Simulation summary

With SevenNet-l3i5 (machine-learned potential), we obtain for a substitutional selenium impurity at the arsenic site (Se_As) in B₃BiAsSb (No. 156) (substituted fraction x = 1/4) a substitutional energy of -0.1 eV. With rev-vdW-DF2, we obtain for fcc palladium a calculated band gap of 0.0 eV. Experiment gives it a band gap of 0 eV (a metal, no gap). Calculations on a 2D form of ordered In₀.₇₅Ga₀.₂₅Se₀.₇₅S₀.₂₅ (No. 6) (number of layers: 1) with LDA (remark: doubtful) yield a hole effective mass (harmonic mean over directions) of 4.956 m_e. With PBEsol, we obtain for an ordered Ge₀.₂₅Si₀.₇₅(11-20) slab (No. 156) (H-terminated 3.9 Å slab) an ionization potential (IP) of 5.6 eV.